DFT results

interstitial H in amorphous InGaZnO4 of low density (5.24 g/cm³), charge -1, with H bonded to Zn at 1.66 Å, Zn at 1.75 Å, and 2.79 Å from the nearest O
functional: r2SCAN
remark: a learned potential made the glass; this method's wavenumbers just missed their lab check
highest H vibrational frequency in the harmonic approximation: 1602 cm⁻¹
Bader charge on H: -0.44 e